When ScBeSi in I4$_{1}$md is calculated with r2SCAN meta-GGA, the volume is 15 Å³/atom.

When Al2O3: the α-Al2O3(0001) surface with 2 F and 2 H added, structure 9bb32c is calculated with PBEsol, the energy from the start is 0.28 eV.

When Hf$_{5}$Ga$_{3}$Si in P6$_{3}$/mcm is calculated with r2SCAN meta-GGA, the formation energy is -0.6 eV/atom.

We ran r2SCAN meta-GGA on LaCoGaGe$_{2}$ in I4mm and found that its volume is 19 Å³/atom.